DFT results

| Compound | Space group | Case | Functional | Remark | Result |
|---|---|---|---|---|---|
| tetragonal Al1 Co2 Ga1 | P4/mmm | +1% uniaxial strain along [110] | PET-OMat-S (machine-learned potential) | without LO-TO splitting | highest-frequency Γ mode without LO–TO splitting 348 cm-1 |
| monoclinic Ge2 Nb1 Si2 W1 | Cm | -2% biaxial strain in the (001) plane | DFT-r2SCAN | - | near-Fermi-level density of states (DOS, window half-width ≈ 0.2 eV) 0.265 states/eV per atom |